Computed values

Compound	Symmetry	System	Functional	Surface energy per unit area [J/m²]
NdAgSn(11-20) slab	No. 186	4.7-Å-thick slab	PET-OMat-S (machine-learned potential)	0.92
Ti2TaMo3(11-20) slab	No. 156	4.5-Å-thick slab	PBEsol	2.66
Ti2In2N(10-11) slab	No. 166	8.1-Å-thick slab	r²SCAN	1.68
GeSi3C(11-20) slab	No. 166	7.2-Å-thick slab	PBEsol	1.10